DFT results

cubic ordered Mg$_{0.5}$Cd$_{0.5}$Ga$_2$O$_4$ in F-43m; HSE06@PBE; theoretical band-gap energy: 3.88 eV
orthorhombic lead zirconate (PbZrO$_3$) in Pnma; PBEsol; E$_f$: -2.55 eV atom⁻¹
tetragonal HfO$_2$SSn in P4/mmm; PBE; direction-averaged hole mass m$_h$ (harmonic mean): 0.118 m0
FePtNi2 in P-6m2, +1.2% uniaxial strain along [1-100]; EAM (force field); E(ε) − E(0): 0.625 meV atom⁻¹; uniaxial stress (tension positive): 1.434 GPa
hexagonal Mg$_{10}$PbZn in P-62m, biaxial ε$_∥$ = +0.75%, (0001) plane; SevenNet-0 (machine-learned potential); E(ε) − E(0): 0.293 meV atom⁻¹; avg. in-plane stress (+ = tension): 0.282 GPa
monoclinic CdMg$_2$O$_6$Zn$_3$ in Cm, biaxial ε$_∥$ = +1%, (001) plane; PBEsol; theoretical lowest direct bandgap: 0.866 eV
anatase hafnium oxide; r2SCAN (remark: doubtful); direction-averaged hole mass m$_h$ (harmonic mean): 1.097 m0
Ag2Nb2O3Se3 in R3; PBE; ρ: 6.234 g/cm3; average distance from each atom to its closest neighbor: 2.250 Å; lattice constant a: 6.260 Å; unit-cell parameter c: 16.16 Å; avg. 1NN shell distance (Ag site): 2.858 Å
AlGaBi2 in P4/mmm; PBE; density of states N(E) averaged over approximately E$_F$ ± 0.2 eV: 0.560 states/eV per atom
rhombohedral O$_3$ScY in R-3; LDA; C$_{33}$: 224.3 GPa; C$_{44}$: 75.35 GPa; Hill-averaged Poisson ratio: 0.317; longitudinal wave velocity of the polycrystalline aggregate: 7.482 km/s; transverse elastic wave velocity in the polycrystal: 3.870 km/s; θ$_D$ from elastic constants: 556.3 K
rhombohedral AlAs$_4$Ga$_5$P$_2$ in R3, P = 6 GPa; HSE06@PBE; theoretical band-gap energy: 1.85 eV
orthorhombic B$_8$CaMg in Pmn2$_1$, biaxial ε$_∥$ = -1.5%, (001) plane; PET-OMat-S (machine-learned potential); V/N: 9.2 Å3/atom
CaSn in Cmcm; PBEsol; V/N: 29.4 Å3/atom
W2SO9 in Cmmm, at 1.5 GPa; PBE; lattice constant a: 7.265 Å; b lattice parameter: 11.68 Å; unit-cell parameter c: 3.760 Å; ρ: 5.661 g/cm3; average distance from each atom to its closest neighbor: 1.775 Å; shortest bond length from O to its first coordination sphere: 1.614 Å
CdHgZn2S4 in Cm, -1.2% biaxial strain in the (010) plane; r2SCAN; theoretical band-gap energy: 1.33 eV
cubic gallium arsenide, biaxial ε$_∥$ = +3%, (001) plane; PBE+D3(BJ); E(ε) − E(0): 13.35 meV atom⁻¹; avg. in-plane stress (+ = tension): 2.924 GPa
orthorhombic AsO$_4$Ta in Cmmm, P = 3 GPa; PBEsol; V/N: 11.8 Å3/atom
Rh in Fm-3m; PBE; bulk elastic modulus: 259 GPa; vs measured: bulk modulus 282 GPa (298 K)
ilmenite magnesium titanate; PET-MAD-S 1.6 (machine-learned potential); frequency of the lowest Γ-point optical mode (negative values denote imaginary frequencies): 227.8 1/cm
tetragonal Ga$_8$Gd$_4$Mn$_3$Sn$_8$ in P4/mmm; PBE+U; E$_f$: -0.29 eV atom⁻¹
hexagonal cobalt disilicide (CoSi$_2$) in P6/mmm, P = 4 GPa; WC (remark: doubtful: it includes the strain energy of another functional's geometry); ΔH relative to P-3m1: 509.6 meV atom⁻¹
Mo2PtAg in Pmm2, -3.6% uniaxial strain along [010]; LDA; V/N: 14.8 Å3/atom
hexagonal MoReS$_4$ in P-6m2; LDA; theoretical band-gap energy: 0.00 eV
tetragonal ordered CuIn$_{0.5}$Ga$_{0.5}$Se$_2$ in I-42m, under uniaxial strain of +1.5% in the [001] direction; PBE; E(ε) − E(0): 0.687 meV atom⁻¹; uniaxial stress (tension positive): 0.644 GPa